{"compound": "lone rhodium adatom at a B step on Rh(111) whose edge has ruthenium in every second site", "method": "r2SCAN+rVV10", "remark": "this method missed its lab check on barriers; the program warned about an electronic state; the slab's magnetism may be an artefact; the added element's arrangement is assumed", "hopping barrier along the step's foot [eV]": 0.703, "barrier for descending the step by a hop, from its upper edge [eV]": 0.284, "Ehrlich-Schwoebel barrier by a hop (descent saddle less terrace saddle) [eV]": 0.050}